Simulation summary

formula & symmetry & system & functional & remark & result \\
\hline
K2PbSnGeS4 & Cm & on the lattice of K2PbSnGeSe4 & HSE06 hybrid DFT & - & absorption edge at α = 10 μm⁻¹ 1.978 eV; reflectance at 589 nm 29.39 %; refractive index at a wavelength of 589 nm 3.186; Im(ñ) at 589 nm 0.725; refractive index at a wavelength of 193 nm 1.287; Im(ñ) at 193 nm 2.010 \\
ilmenite-type CuVO3 & R-3 & uniaxially strained by +3% along [0001] & MACE-MPA-0 (machine-learned potential) & - & volume per atom 10.7 Å^3/atom \\
MgRhF6 & R-3 & - & mBEEF & - & total magnetic moment per atom 0.12 μB/atom \\
orthorhombic Sr2Fe3O3S2 & Pbam & - & PET-OMat-S (machine-learned potential) & doubtful: it relaxed to a cell whose proportions differ from the given one's by over 8% & GH 39.24 GPa; Young's modulus E in the Hill approximation 101.0 GPa; νH 0.286; longitudinal sound velocity vl (polycrystalline) 5.260 km/s; polycrystalline transverse sound velocity 2.878 km/s; Debye characteristic temperature from elastic data 379.6 K \\